Simulation summary

When Ca2MgSe3 [Cc] is calculated with r2SCAN (remark: doubtful), the hole effective mass (harmonic mean over directions) is 5.795 m_0.